{"compound": "tetragonal NiRh₂Ta", "space_group": "P4/mmm", "method": "HSE", "C13 [GPa]": 213.4, "C33 [GPa]": 419.1, "C44 [GPa]": 156.5, "Poisson's ratio (Hill)": 0.299, "aggregate compressional wave velocity VP [km s⁻¹]": 5.706, "polycrystalline transverse sound velocity [km s⁻¹]": 3.054}